* cubic K(110)/cubic MgO(100) interface, coincidence cell 2: r²SCAN+rVV10 with HSE06 band edges (remark: this method failed a lab check: a barrier's change between two metals on one substrate) electron Schottky barrier 2.35 eV, hole Schottky barrier 4.34 eV